Computed values

[DFT-PBEsol] La5In3 (space group I4/mcm): c33 = 59.09 GPa, c44 = 11.77 GPa, Poisson's ratio (Hill) = 0.343, aggregate compressional wave velocity VP = 3.082 km/s, transverse elastic wave velocity in the polycrystal = 1.507 km/s, Debye temperature ΘD from the average sound velocity = 160.4 K